First-principles data

Task: estimate the WC result for GeLi₂O₆W (P4/m) (remark: doubtful).
Answer: harmonic average of the effective mass of holes over crystal directions 2.038 m_e